Computed values

FeCl4 (space group I-42m) by rVV10 => magnetization M 0.80 μ_B/atom
In2Al3P4Sb (space group Imm2) by PET-OMat-S (machine-learned potential) => bulk modulus B 64 GPa
EuMg5 (space group P6/mmm) by PBEsol (remark: doubtful) => near-Fermi-level density of states (DOS, window half-width ≈ 0.2 eV) 1.201 states/eV per atom
SnMo2Se2Te4 (space group P3m1, #156) by rVV10 => mean atomic volume 27.3 Å3/atom
Zn3GeO4 (space group P1, #1) by PBEsol => calculated direct gap Eg,dir 2.151 eV
MnRuCl6 (space group C2/m) by HSE06 => maximum site-projected spin moment 4.541 Bohr magnetons
HgZn4S2Te3 (space group Cm) by PET-OMAD-S (machine-learned potential) (remark: without LO-TO splitting) => top zone-centre optical mode 312 cm⁻¹
Fe5Co4Pt (space group P4/mmm, #123), +1.2% axial strain in the [001] direction by PBEsol => near-Fermi-level density of states (DOS, window half-width ≈ 0.2 eV) 0.774 states/eV per atom, spin polarization ratio near the Fermi energy -57.41 %, maximum site-projected spin moment 2.787 Bohr magnetons, E(ε) − E(0) 0.609 meV/atom, uniaxial stress (+ tensile, − compressive) 1.417 GPa